Simulation summary

formula, case, functional, remark, "core-level Hf 4f7/2 binding energy (from the vacuum level of the adsorbate-free surface, calibrated to one measured line) [eV]"
hydroxyl-covered monoclinic HfO₂(1̄11) with OH densities of 2.3 nm⁻² (terminal) and 2.3 nm⁻² (bridging), "Hf atom (in Br2HHfO; bonded to O and 2 Br, and to 3 O of the surface) of the adsorbed product of the step O-HfBr3* + H2O → O-HfBr2(OH)* + HBr (earlier: HfBr4 binds at O-H and loses Br as HBr), adsorbate coverage of 0.76 per nm²", PBEsol ΔSCF on r2SCAN+rVV10 geometries, "its lab check passed, but had no case like this; its calibration, in a metal, may not carry over; the product may have lower forms; less sure for a transition metal in a compound", 21.39